DFT results

La4Y3AlO12 (P-1), +1.2% biaxial strain in the (100) plane; PBEsol; volume 14.2 Å³/atom
Al4B2N4AsP (Cm), on the lattice of Ga4B2N4AsP; r2SCAN+D3(BJ)-ATM; calculated lowest direct bandgap 1.565 eV
Cu2Au2In3Sn (Pmm2); MACE-MPA-0 (machine-learned potential); ΔEf -0.08 eV per atom
CsHgNO3Cl2 (P6_3/mmc), -0.5% biaxial strain in the (10-10) plane; PBEsol; electron band mass 1.01 m_e